formula	space group	system	method	result
Ca5CoO6	C2/m	(111) surface, ending in Ca2O2 over CaCoO2	r²SCAN+U	m_loc of the uppermost Co sites 2.50 μB
YFeRh4Ga2(112)	P4/mmm	terminated by 2 Rh over YFeGa2	DFT (r2SCAN)	m_loc of the uppermost Rh sites 0.20 μB; m_loc of the uppermost Fe sites 3.42 μB
FeC6H2O4N2·2H2O	P-1	(010) surface, ending in H over O, H and O	r²SCAN+rVV10	m_loc of the uppermost Fe sites 3.60 μB
VMo2O6(100)	P42/mnm	terminated by 3 O over VMo2	DFT (r2SCAN)	m_loc of the uppermost V sites 1.13 μB
Ni4Ir3(101)	I4/mmm	terminated by a half-occupied layer of Ni over a half-occupied layer of Ir, a half-occupied layer of Ni, Ir, Ni and Ni	DFT (r2SCAN)	m_loc of the uppermost Ni sites 0.96 μB; m_loc of the uppermost Ir sites 0.67 μB
Ti4NiIr3(001)	I4/mmm	terminated by a half-occupied layer of Ir over 2 Ti, NiIr, 2 Ti, 2 Ir and 2 Ti	DFT (r2SCAN)	m_loc of the uppermost Ni sites 0.00 μB
CuNiF6	R-3	(01-12) surface, ending in half a plane of F over 2 F and CuNi	r²SCAN+U	m_loc of the uppermost Ni sites 2.09 μB; m_loc of the uppermost Cu sites 1.11 μB
Gd3NbO7(011)	Cmcm	terminated by O over 2 O	DFT (r2SCAN)	m_loc of the uppermost Gd sites 6.83 μB